Simulation summary

| formula | space group | system | method | N(E) within ~0.4 eV of E_F [states/eV per atom] |
|---|---|---|---|---|
| ordered Hf₀.₅Zr₀.₅NbN₂ | P-6m2 | B dopant on a N site (B(N)) (next to 3 Nb and 3 Zr), 1 in 16 | PBEsol | 0.368 |
| Ti₂CoCu₃Al₂ | Pm | In dopant on an Al site (In(Al)) (5-fold site), 25% In | OFR2 | 0.690 |
| Hf₂ZrC₂N | P3m1 | - | MGGAC | 0.159 |
| Ti₂PtPdIn₂ | P-6m2 | - | HSE06 | 0.491 |
| Pd₆AgSb | P4/mmm | - | PBEsol | 0.793 |
| Ru2B3 | P63/mmc | - | revTPSS | 0.209 |
| Ga₃AlN₃As | Pm | - | EV93 | 0.041 |
| HfRh₄Zn₂Si | P4/mmm | - | AM05 | 0.251 |